First-principles data

Q: What does r2SCAN with HSE06 band edges give for an O self-interstitial in alpha-pentalithium aluminate?
A: The unpaired electrons (charge +1) is 1, the unpaired electrons (charge 0) is 0.00, the unpaired electrons (charge -1) is 1 and the unpaired electrons (charge -2) is 0.00.

Task: estimate the r2SCAN with HSE06 band edges result for interstitial Sr in SrZrF6 (space group Cmme) (remark: further charges may be stable).
Answer: unpaired electrons (charge +2) 0.00, unpaired electrons (charge +1) 1 and unpaired electrons (charge 0) 0.00

Q: What does r2SCAN+rVV10 with HSE06 band edges give for a vacant Cd site in MgCdTe2 (space group Pmc21, orthorhombic) (remark: further charges may be stable)?
A: The unpaired electrons (charge +2) is 0.00, the unpaired electrons (charge -1) is 1 and the unpaired electrons (charge -2) is 0.00.

Q: What does r2SCAN with HSE06 band edges give for Li on Sr's site in Sr6ScAl(BO3)6 (space group R-3) (remark: further charges may be stable)?
A: The unpaired electrons (charge 0) is 1 and the unpaired electrons (charge -1) is 0.00.

Task: estimate the r2SCAN with HSE06 band edges result for interstitial Ca in Ca2B6O11 (space group P21/c).
Answer: unpaired electrons (charge +2) 0.00, unpaired electrons (charge +1) 1, unpaired electrons (charge 0) 0.00 and unpaired electrons (charge -2) 0.00

Task: estimate the r2SCAN with HSE06 band edges result for a vacant Y site in YSc3O6 (space group P21/m, monoclinic) (remark: further charges may be stable).
Answer: unpaired electrons (charge +1) 0.00, unpaired electrons (charge -1) 0.00, unpaired electrons (charge -2) 1 and unpaired electrons (charge -3) 0.00

Task: estimate the r2SCAN+rVV10 with HSE06 band edges result for Te on the Mo site in hexagonal molybdenum(IV) telluride.
Answer: unpaired electrons (charge +1) 1, unpaired electrons (charge 0) 0.00 and unpaired electrons (charge -1) 1

Task: estimate the r2SCAN+rVV10 with HSE06 band edges result for a Sn-on-Bi substitution in Bi4In2S9 (space group P-3c1, trigonal) (Wyckoff position 4d (1/3, 2/3, 0.02)).
Answer: unpaired electrons (charge +1) 0.00, unpaired electrons (charge 0) 1 and unpaired electrons (charge -1) 0.00

Q: What does r2SCAN with HSE06 band edges give for N on O's site in kyawthuite (BiSbO4) (space group C2/c) (site 8f at 0.19 0.46 0.68)?
A: The unpaired electrons (charge +1) is 2, the unpaired electrons (charge 0) is 1 and the unpaired electrons (charge -1) is 0.00.

Task: estimate the r2SCAN with HSE06 band edges result for a vacant O site in Ba2Al2O5 (space group Imma, orthorhombic) (4c site (0.25, 0.25, 0.25)) (remark: further charges may be stable; The perfect crystal gains by a distortion that a defect or a carrier set off in another calculation, so it is probably unstable at 0 K, and these numbers are for the undistorted form; From another starting structure this defect rearranged the whole cell, so a lower form exists, its energies are upper limits, and its levels may be wrong).
Answer: unpaired electrons (charge +2) 0.00, unpaired electrons (charge +1) 1 and unpaired electrons (charge 0) 0.00

Task: estimate the r2SCAN with HSE06 band edges result for O vacancy in Sr2BiV3O11 (space group P-1) (site 2i at 0.47 0.66 0.41) (remark: further charges may be stable).
Answer: unpaired electrons (charge +2) 0.00 and unpaired electrons (charge +1) 1

Q: What does r2SCAN with HSE06 band edges give for a Co-on-Sb substitution in Ag2BiSbSe4 (space group Imma, orthorhombic) (remark: further charges may be stable)?
A: The unpaired electrons (charge -1) is 3.

Task: estimate the r2SCAN+rVV10 with HSE06 band edges result for a P-on-Si substitution in Cu2HgSiTe2Se2 (space group C2, monoclinic).
Answer: unpaired electrons (charge +1) 0.00 and unpaired electrons (charge 0) 1

Q: What does r2SCAN+rVV10 with HSE06 band edges give for a Sn-on-Sb substitution in Sb2S3 (diantimony trisulfide) (space group P-1, triclinic) (Wyckoff 2i, at 0.39 0.37 0.83 in direct coordinates)?
A: The unpaired electrons (charge +1) is 0.00, the unpaired electrons (charge 0) is 1 and the unpaired electrons (charge -1) is 0.00.

Q: What does r2SCAN+rVV10 with HSE06 band edges give for S on the Bi site in BiScS3 (space group P21/m, monoclinic)?
A: The unpaired electrons (charge +1) is 0.00, the unpaired electrons (charge 0) is 1 and the unpaired electrons (charge -1) is 0.00.

Task: estimate the r2SCAN with HSE06 band edges result for N vacancy in GaAl2N3 (space group Cc) (site 4a at 0.37 0.41 0.12).
Answer: unpaired electrons (charge +3) 0.00, unpaired electrons (charge +2) 1, unpaired electrons (charge +1) 0.00, unpaired electrons (charge 0) 1 and unpaired electrons (charge -1) 0.00

Task: estimate the r2SCAN+rVV10 with HSE06 band edges result for a Sb-on-Te substitution in NaCl-type barium monotelluride.
Answer: unpaired electrons (charge +1) 2, unpaired electrons (charge 0) 1 and unpaired electrons (charge -1) 0.00

Q: What does r2SCAN with HSE06 band edges give for a vacant Be site in kesterite Cu2BeSnSe4 (remark: further charges may be stable)?
A: The unpaired electrons (charge -1) is 1 and the unpaired electrons (charge -2) is 0.00.

Q: What does r2SCAN with HSE06 band edges give for Fe on Zn's site in Sr2ZnWO6 (space group P21/c) (remark: further charges may be stable; The perfect crystal gains by a distortion that a defect or a carrier set off in another calculation, so it is probably unstable at 0 K, and these numbers are for the undistorted form)?
A: The unpaired electrons (charge +3) is 3, the unpaired electrons (charge +2) is 4, the unpaired electrons (charge +1) is 5, the unpaired electrons (charge 0) is 4, the unpaired electrons (charge -1) is 3 and the unpaired electrons (charge -2) is 2.

Task: estimate the r2SCAN with HSE06 band edges result for Cd vacancy in Na6CdCl8 (space group Fm-3m).
Answer: unpaired electrons (charge +1) 1, unpaired electrons (charge 0) 0.00, unpaired electrons (charge -1) 1 and unpaired electrons (charge -2) 0.00

Q: What does r2SCAN with HSE06 band edges give for an O self-interstitial in CaSe2O5 (calcium pyroselenite) (space group Pbca, orthorhombic)?
A: The unpaired electrons (charge +1) is 1, the unpaired electrons (charge 0) is 0.00, the unpaired electrons (charge -1) is 1 and the unpaired electrons (charge -2) is 0.00.

Task: estimate the r2SCAN with HSE06 band edges result for interstitial O in CaTa2O(P4O13)(P2O7) (space group C2/m).
Answer: unpaired electrons (charge +1) 1, unpaired electrons (charge 0) 0.00 and unpaired electrons (charge -2) 0.00

Q: What does r2SCAN with HSE06 band edges give for a vacant P site in BaSi2P2 (space group P42mc, tetragonal)?
A: The unpaired electrons (charge +1) is 0.00, the unpaired electrons (charge 0) is 1 and the unpaired electrons (charge -1) is 0.00.

Q: What does r2SCAN with HSE06 band edges give for Li at an interstitial site in beta-yttrium(III) fluoride (remark: further charges may be stable)?
A: The unpaired electrons (charge +1) is 0.00 and the unpaired electrons (charge 0) is 1.